reaction cyclo[CH(SiH3)CHCHCHCH]* → cyclo[CH(SiH2)CHCHCHCH]* + H* on Si/Ti-terminated C54-TiSi2(131) (axes a < b < c) / harmonic transition-state theory on RPBE//rev-vdW-DF2 / log10(kf/s⁻¹) at 200 °C: 13.0 / log10(kf/s⁻¹) at 300 °C: 13.0 / log10(kf/s⁻¹) at 400 °C: 13.1 / log10 of the fraction of gas-phase collisions with the surface that lead to reaction at 300 °C: -0.6
the reaction Mo(CH3C(O)CC(CH3)O)(acac)* → Mo(acac)* + CH3C(O)CC(CH3)O* on Mo(110), acac: acetylacetonate / harmonic transition-state theory on RPBE//rev-vdW-DF2 (remark: the barrier may be too low, as DFT didn't follow the whole path; the barrier may be far too high, as the path may not begin at the reactant's lowest pose; DFT didn't follow the whole path) / log10(kf/s⁻¹) at 200 °C: -3.4 / log10(kf/s⁻¹) at 300 °C: -0.5 / log10(kf/s⁻¹) at 400 °C: 1.6 / log10 of the reverse rate constant in s⁻¹ at 300 °C, per site at unit coverages: -3.1
the reaction SiN(CH3)2* + H* → HN(CH3)2* + Si* on Si-terminated NbSi2(10-12) / harmonic transition-state theory on rev-vdW-DF2 (remark: this method missed its lab check on barriers; the saddle is only one stage's, and another may be higher; DFT didn't follow the whole path) / log10 of the forward rate coefficient in s⁻¹ per surface site at 200 °C, for unit coverages of the reactants: -2.0 / log10 of the forward rate coefficient in s⁻¹ per surface site at 300 °C, for unit coverages of the reactants: 0.5 / log10 of the forward rate coefficient in s⁻¹ per surface site at 400 °C, for unit coverages of the reactants: 2.3 / log10 of the reverse rate constant in s⁻¹ at 300 °C, per site at unit coverages: 6.7
the reaction CH2C(CH2)CHO* + O* → CH2C(CH2)CO* + OH* on Ru(10-11) / harmonic transition-state theory on r2SCAN+rVV10//rev-vdW-DF2 (remark: the same calculation in rev-vdW-DF2 missed its lab check on barriers) / log10 of the forward rate coefficient in s⁻¹ per surface site at 200 °C, for unit coverages of the reactants: -3.2 / log10 of the forward rate coefficient in s⁻¹ per surface site at 300 °C, for unit coverages of the reactants: -0.3 / log10 of the forward rate coefficient in s⁻¹ per surface site at 400 °C, for unit coverages of the reactants: 1.7 / log10 of the reverse rate constant in s⁻¹ at 300 °C, per site at unit coverages: 2.8
Al(C₂H₅)₂F* → Al(C₂H₅)F* + C₂H₅* on Al/Ir-terminated IrAl(110) / harmonic transition-state theory on optB88-vdW//rev-vdW-DF2 (remark: the same calculation in rev-vdW-DF2 missed its lab check on barriers) / log10(kf/s⁻¹) at 200 °C: 11.4 / log10(kf/s⁻¹) at 300 °C: 11.7 / log10(kf/s⁻¹) at 400 °C: 11.9 / log10 of the reverse rate constant in s⁻¹ at 300 °C, per site at unit coverages: 7.9 / log10 of the fraction of gas-phase collisions with the surface that lead to reaction at 300 °C: 0.0
formation of cyclo[CCHCHCHCHCH]* and OH* from C₆H₆* and O* on the (111) surface of rhodium / harmonic transition-state theory on RPBE//rev-vdW-DF2 / log10 of the forward rate coefficient in s⁻¹ per surface site at 200 °C, for unit coverages of the reactants: -4.3 / log10 of the forward rate coefficient in s⁻¹ per surface site at 300 °C, for unit coverages of the reactants: -1.2 / log10 of the forward rate coefficient in s⁻¹ per surface site at 400 °C, for unit coverages of the reactants: 1.0 / log10 of the reverse rate constant in s⁻¹ at 300 °C, per site at unit coverages: 6.5
Mo(NH)(OH)* dissociation to MoO(NH)* and H* on the Mo/N termination of β-Mo₂N(001) / harmonic transition-state theory on RPBE//rev-vdW-DF2 / log10(kf/s⁻¹) at 200 °C: 4.4 / log10(kf/s⁻¹) at 300 °C: 5.8 / log10(kf/s⁻¹) at 400 °C: 6.8 / log10 of the reverse rate constant in s⁻¹ at 300 °C, per site at unit coverages: -0.4
surface reaction SiH₃SiHSiH₃(a) → SiH₃SiH(a) + SiH₃(a) over Si-terminated IrSi(011) (axes b < a < c) / harmonic transition-state theory on r2SCAN+rVV10//rev-vdW-DF2 (remark: the same calculation in rev-vdW-DF2 missed its lab check on barriers; an adsorbate has partly split) / log10(kf/s⁻¹) at 200 °C: 8.9 / log10(kf/s⁻¹) at 300 °C: 9.5 / log10(kf/s⁻¹) at 400 °C: 9.9
reaction N2* → 2 N* on Si-terminated TiSi(210) (axes b < c < a) / harmonic transition-state theory on rev-vdW-DF2 (remark: this method missed its lab check on barriers) / log10(kf/s⁻¹) at 200 °C: 2.9 / log10(kf/s⁻¹) at 300 °C: 4.4 / log10(kf/s⁻¹) at 400 °C: 5.4 / log10 of the reverse rate constant in s⁻¹ at 300 °C, per site at unit coverages: -9.3 / log10 of the fraction of gas-phase collisions with the surface that lead to reaction at 300 °C: -5.0
the reaction CH3C(N)NCH(CH2)CH2* → CH3C(N)NCH(CH)CH2* + H* on Al/Co-terminated CoAl(110) / harmonic transition-state theory on optB88-vdW//rev-vdW-DF2 (remark: the same calculation in rev-vdW-DF2 missed its lab check on barriers) / log10(kf/s⁻¹) at 200 °C: 8.7 / log10(kf/s⁻¹) at 300 °C: 9.5 / log10(kf/s⁻¹) at 400 °C: 10.1 / log10 of the reverse rate constant in s⁻¹ at 300 °C, per site at unit coverages: 7.5
reaction AlCpCl* → Al(Cp)* + Cl* on Al-terminated RuAl(100) / harmonic transition-state theory on RPBE//rev-vdW-DF2 / log10(kf/s⁻¹) at 200 °C: 10.5 / log10(kf/s⁻¹) at 300 °C: 10.9 / log10(kf/s⁻¹) at 400 °C: 11.1
the reaction Ta(C2H5)I4* → Ta(C2H4)I4* + H* on Al-terminated Al3Ta(110) / harmonic transition-state theory on RPBE//rev-vdW-DF2 / log10(kf/s⁻¹) at 200 °C: -2.0 / log10(kf/s⁻¹) at 300 °C: 0.5 / log10(kf/s⁻¹) at 400 °C: 2.3
step Ni(CH₃N(CH₃)CH₂CHN(CH₃)CH₃)* → Ni* + CH₃N(CH₃)CH₂CHN(CH₃)CH₃* on the Al/Ni-terminated NiAl(110) surface / harmonic transition-state theory on optB88-vdW//rev-vdW-DF2 (remark: the same calculation in rev-vdW-DF2 missed its lab check on barriers; the saddle has no imaginary mode on a rigid slab; DFT didn't follow the whole path) / log10(kf/s⁻¹) at 200 °C: -0.2 / log10(kf/s⁻¹) at 300 °C: 2.0 / log10(kf/s⁻¹) at 400 °C: 3.5 / log10 of the reverse rate constant in s⁻¹ at 300 °C, per site at unit coverages: 6.6
surface decomposition of SiFCH₃* to SiCH₃* + F* on the Si termination of tetragonal-phase WSi₂(112) / harmonic transition-state theory on r2SCAN+rVV10//rev-vdW-DF2 (remark: the same calculation in rev-vdW-DF2 missed its lab check on barriers; the surface itself rearranges) / log10(kf/s⁻¹) at 200 °C: 4.1 / log10(kf/s⁻¹) at 300 °C: 5.6 / log10(kf/s⁻¹) at 400 °C: 6.6
the reaction Mo(C6H6)2* → Mo(cyclo[CCHCHCHCHCH])(C6H6)* + H* on Si-terminated tetragonal MoSi2(112) precovered with 15.7 Si per nm², 1.65 nm² cell / harmonic transition-state theory on rev-vdW-DF2 (remark: this method missed its lab check on clean surfaces' barriers; the surface itself rearranges; the layer rearranges into a lower form than its reference; the search may have missed a lower arrangement of the layer; the layer is metastable; the barrier may be too low, as DFT didn't follow the whole path; no saddle, as the path falls straight to the products; may be too fast, as any rise to the separated fragments isn't counted) / log10(kf/s⁻¹) at 200 °C: 13.0 / log10(kf/s⁻¹) at 300 °C: 13.1 / log10(kf/s⁻¹) at 400 °C: 13.1 / log10 of the fraction of gas-phase collisions with the surface that lead to reaction at 300 °C: 0.0
surface decomposition of SiI₂OH* to SiIOH* + I* on the Si termination of Mo₃Si(110) / harmonic transition-state theory on RPBE//rev-vdW-DF2 / log10(kf/s⁻¹) at 200 °C: 10.5 / log10(kf/s⁻¹) at 300 °C: 10.9 / log10(kf/s⁻¹) at 400 °C: 11.1 / log10 of the reverse rate constant in s⁻¹ at 300 °C, per site at unit coverages: 11.2
the reaction Al(CH3)2ClF* + RhF5* → Rh(CH3)F5* + Al(CH3)ClF* on Al/Rh-terminated RhAl(110) / harmonic transition-state theory on optB88-vdW//rev-vdW-DF2 (remark: the same calculation in rev-vdW-DF2 missed its lab check on barriers; only an estimate, as no saddle converged; further bonds break past the saddle) / log10 of the forward rate coefficient in s⁻¹ per surface site at 200 °C, for unit coverages of the reactants: 1.1 / log10 of the forward rate coefficient in s⁻¹ per surface site at 300 °C, for unit coverages of the reactants: 3.1 / log10 of the forward rate coefficient in s⁻¹ per surface site at 400 °C, for unit coverages of the reactants: 4.5 / log10 of the reverse rate constant in s⁻¹ at 300 °C, per site at unit coverages: 13.1
dissociation of SiH₃N(C(CH₃)(NCH₃))(CH₃)* into Me-amd* and SiH₃* on Ni/Si-terminated NiSi(111), Me-amd: N,N'-dimethylacetamidinate / harmonic transition-state theory on optB88-vdW//rev-vdW-DF2 (remark: the same calculation in rev-vdW-DF2 missed its lab check on barriers; it probably has a faster way to split) / log10(kf/s⁻¹) at 200 °C: 6.6 / log10(kf/s⁻¹) at 300 °C: 7.7 / log10(kf/s⁻¹) at 400 °C: 8.6 / log10 of the reverse rate constant in s⁻¹ at 300 °C, per site at unit coverages: 1.0 / log10 of the fraction of gas-phase collisions with the surface that lead to reaction at 300 °C: 0.0
scission of chemisorbed SiHI₃ into adsorbed SiHI₂ and adsorbed I on CsCl-type RuSi(110) with Ru/Si termination / harmonic transition-state theory on optB88-vdW//rev-vdW-DF2 (remark: the same calculation in rev-vdW-DF2 missed its lab check on barriers; it probably has a faster way to split; DFT didn't follow the whole path) / log10(kf/s⁻¹) at 200 °C: 11.5 / log10(kf/s⁻¹) at 300 °C: 11.7 / log10(kf/s⁻¹) at 400 °C: 11.8 / log10 of the reverse rate constant in s⁻¹ at 300 °C, per site at unit coverages: -4.5 / log10 of the fraction of gas-phase collisions with the surface that lead to reaction at 300 °C: 0.0
AlH(CH₃)₂* → AlH(CH₃)* + CH₃* on Al-terminated γ-TiAl(110) / harmonic transition-state theory on optB88-vdW//rev-vdW-DF2 (remark: the same calculation in rev-vdW-DF2 missed its lab check on barriers; only an estimate, as no saddle converged) / log10(kf/s⁻¹) at 200 °C: 9.6 / log10(kf/s⁻¹) at 300 °C: 10.2 / log10(kf/s⁻¹) at 400 °C: 10.6 / log10 of the reverse rate constant in s⁻¹ at 300 °C, per site at unit coverages: 9.4 / log10 of the fraction of gas-phase collisions with the surface that lead to reaction at 300 °C: 0.0
CH₃NCH₂* dissociation to CH₂NCH₂* + H* on the TiN(100) surface exposing both N and Ti / harmonic transition-state theory on r2SCAN+rVV10//rev-vdW-DF2 (remark: the same calculation in rev-vdW-DF2 missed its lab check on barriers) / log10(kf/s⁻¹) at 200 °C: 5.3 / log10(kf/s⁻¹) at 300 °C: 6.4 / log10(kf/s⁻¹) at 400 °C: 7.2 / log10 of the reverse rate constant in s⁻¹ at 300 °C, per site at unit coverages: 11.3 / log10 of the fraction of gas-phase collisions with the surface that lead to reaction at 300 °C: -0.7
the reaction AlCl3* + ScCl3* → AlCl4* + ScCl2* on Al/Sc-terminated Al3Sc(111) / harmonic transition-state theory on RPBE//rev-vdW-DF2 (remark: only an estimate, as no saddle converged; further bonds break past the saddle) / log10 of the forward rate coefficient in s⁻¹ per surface site at 200 °C, for unit coverages of the reactants: 0.7 / log10 of the forward rate coefficient in s⁻¹ per surface site at 300 °C, for unit coverages of the reactants: 2.9 / log10 of the forward rate coefficient in s⁻¹ per surface site at 400 °C, for unit coverages of the reactants: 4.5
Co(acac)2(ad) → Co(acac)(ad) + acac(ad) on the (0001) face of cobalt, acac: acetylacetonate / harmonic transition-state theory on r2SCAN+rVV10//rev-vdW-DF2 (remark: the same calculation in rev-vdW-DF2 missed its lab check on barriers; its magnetic state may differ from rev-vdW-DF2's; may be bound too weakly, as this method favours another spin; it probably has a faster way to split; only an estimate, as no saddle converged) / log10(kf/s⁻¹) at 200 °C: 2.6 / log10(kf/s⁻¹) at 300 °C: 4.3 / log10(kf/s⁻¹) at 400 °C: 5.5 / log10 of the reverse rate constant in s⁻¹ at 300 °C, per site at unit coverages: 2.7 / log10 of the fraction of gas-phase collisions with the surface that lead to reaction at 300 °C: 0.0
surface reaction CH₃C(O)CHC(CH₂)O(ads) → CH₃CCHC(CH₂)O(ads) + O(ads) on ScSi(010) with mixed Sc/Si termination (c < a < b) / harmonic transition-state theory on RPBE//rev-vdW-DF2 (remark: the program warned about an electronic state; the surface itself rearranges) / log10(kf/s⁻¹) at 200 °C: -4.9 / log10(kf/s⁻¹) at 300 °C: -1.9 / log10(kf/s⁻¹) at 400 °C: 0.2 / log10 of the reverse rate constant in s⁻¹ at 300 °C, per site at unit coverages: -1.4